* Y3AlSe6 [No. 36]: r2SCAN and r2SCAN+rVV10 (remark: signs depend on the cell's orientation) electrons' part of the Pockels coefficient (r33) 1.05 pm/V, electrons' part of the Pockels coefficient (r23) -0.78 pm/V, electrons' part of the Pockels coefficient (r42) -0.76 pm/V, electrons' part of the Pockels coefficient (r51) -0.64 pm/V, electrons' part of the Pockels coefficient (r13) -0.63 pm/V
* GaPSeS3 [No. 1]: r2SCAN meta-GGA (remark: signs depend on the cell's orientation) electrons' part of the Pockels coefficient (r52) 3.03 pm/V, electrons' part of the Pockels coefficient (r41) 3.04 pm/V, electrons' part of the Pockels coefficient (r63) 3.15 pm/V, electrons' part of the Pockels coefficient (r23) -1.67 pm/V, electrons' part of the Pockels coefficient (r51) 1.47 pm/V, electrons' part of the Pockels coefficient (r13) 1.52 pm/V